Computed values

* wet-etch step in which HF in water breaks the Si-O bond of the SiO2 cluster model Si(OH)F2-OSiH3, no additional explicit H2O molecules, 1 mol/L etchant, associative route: ωB97M-V/SMD//B3LYP-D4 (remark: this method missed its lab check) G_rel of the reactant complex (RC) at 25 °C, with the infinitely separated reactants set to zero 9.9 kJ/mol, relative Gibbs energy of TS1 (Si-F bond forming and H transfer, 25 °C, separated reactants taken as zero) 94.9 kJ/mol, Gibbs free energy of the first intermediate (adduct) relative to the separated reactants at 25 °C 1.9 kJ/mol, ΔG‡(TS2, H transfer) measured from the separated reactants at 25 °C 92.7 kJ/mol, second-intermediate free energy referenced to the free reactants (adduct, 25 °C) 17.5 kJ/mol, Gibbs energy ΔG of the post-reactive complex relative to the reactants at infinite separation (25 °C) 1.8 kJ/mol